| Formula | Space group | Case | Method | Remark | Result | measured |
|---|---|---|---|---|---|---|
| PtZrSi2 | Cmcm, #63 | - | PBEsol | - | N(E) within ~0.4 eV of EF 0.253 states/eV per atom | - |
| (100)-oriented Pd2SrSb surface | Pnma, #62 | 7.8 Å film | r2SCAN | - | average nearest-neighbour interatomic distance 2.757 Å; slab thickness between the outermost nuclei 6.218 Å; shortest nearest-neighbor distance 2.639 Å | - |
| GeSi12C | R3m, #160 | substitutional Ga on the Ge site (Ga_Ge), 1 in 4 | PET-MAD-S 1.6 (machine-learned potential) | - | substitution energy 0.28 eV | - |
| CoRu5 | P-3m1, #164 | substitutional Cu on the Co site (Cu_Co), 25% Cu | PBEsol | - | N(E) within ~0.4 eV of EF 0.901 states/eV per atom; spin polarization near EF -2.27 %; largest single-site spin moment (m_max) 1.198 Bohr magnetons | - |
| Al4Ga3InP8 | R3m, #160 | neutral antisite Ga on the Al sublattice (Ga_Al) (site 2 of 4), 48-atom cell | r2SCAN | - | mean radial displacement of the defect's first coordination shell (positive outward) -0.002 Å; largest displacement of a host atom 0.003 Å | - |
| BiSbOS2 | P4/nmm, #129 | substitutional P on the S site (P_S) (1-fold site), 25% P | LDA | - | theoretical largest energy gap near the Fermi level 0.291 eV; theoretical energy separation between the highest filled and lowest empty states 0.000 eV | - |
| (10-10)-oriented hcp elemental barium surface | P6_3/mmc, #194 | 3.8 Å film | TM | - | theoretical energy gap 0.00 eV | bulk Ba (bcc, Im-3m): band gap = 0 eV (a metal, no gap) |
| Mg₃BN₃ | P4/mmm, #123 | Cu on the B site, 1 in 8 | v2-sregTM | - | net spin magnetic moment per cell 2 Bohr magnetons; largest single-site spin moment (m_max) 0.168 Bohr magnetons | - |
| OsCs2Cl5Br | I4mm, #107 | substitutional S on the Br site (S_Br), 1 in 4 | r2SCAN-L | doubtful: the cells may differ in a second way, such as a distortion that only some of them made, so their differences needn't come from the stated change | N(E) within ~0.4 eV of EF 0.337 states/eV per atom; spin polarization near EF -86.28 % | - |
| HgCd2S3 | Cmc2_1, #36 | - | N12-SX | - | theoretical energy gap 1.63 eV | - |
| HoPtSi | Pnma | - | PBEsol | - | N(E) within ~0.4 eV of EF 1.806 states/eV per atom; spin polarization near EF -74.94 %; largest single-site spin moment (m_max) 3.654 Bohr magnetons | - |
| (010)-oriented ordered Mg0.5Hg0.5S surface | Cm, #8 | 7.6 Å film | PBEsol | - | γ_surf 0.39 J/m^2 | - |
| (10-10)-oriented Ga2ZnAu2La surface | P-3m1, #164 | 11.4 Å film | r2SCAN | - | γ_surf 1.16 J/m^2 | - |
| ThPtAl | P31m | neutral Pt vacancy (6-fold site), 54-atom cell, from the pure elements | r2SCAN | - | ΔEf 4.49 eV | - |
| Zn3Cd4MgO8 | P3m1, #156 | - | r2SCAN | - | unit-cell edge length a 3.394 Å; unit-cell parameter c 22.37 Å | - |
| dicobalt triselenide (Co2Se3) | R-3c, #167 | (0001)-oriented surface, 5.2 Å film | HSE06 | - | largest single-site spin moment (m_max) 2.276 Bohr magnetons | - |